Computed values

| Formula | Space group | System | Theory | Remark | Result |
|---|---|---|---|---|---|
| ScZrN | P-6m2 | Mg_{i} | r²SCAN | with the framework broken | single-atom magnesium binding energy in the host -0.61 eV |
| In3AlN4 | Cm | interstitial Mg | r²SCAN | may include the filling of a band | single-atom magnesium binding energy in the host -2.09 eV; insertion voltage for a single Mg atom -1.04 V |
| Hf2B3 | Cmcm | Mg_{i} | r²SCAN | with one B atom pushed out of its site, with the framework broken | single-atom magnesium binding energy in the host -6.33 eV |
| Fe15Ir | Pm-3m | Mg_{i} | r²SCAN | with one Fe atom pushed out of its site, with the framework broken | single-atom magnesium binding energy in the host -5.30 eV |